r²SCAN run on Cu3ScS3 (space group #148) finished: volumetric mass density = 4.85 g/cm3, decomposition energy (negative if stable) = 9 meV atom⁻¹, E_coh = 4.44 eV atom⁻¹